Computed values

compound	case	functional	remark	piezoelectric constant e31 [C/m²]	piezoelectric constant e32 [C/m²]	piezoelectric constant e15 [C/m²]	piezoelectric constant e24 [C/m²]
polar o-HfO$_{2}$ co-doped on the cation sublattice with Sc (9.38%) and V (9.38%)	stress-free, one quasi-random Hf26Sc3V3O64 cell, single domain, axis 1 the long one and 3 along the polarization as counted from fluorite	PBEsol	not checked against measurements	-2.16	-1.23	-0.72	0.39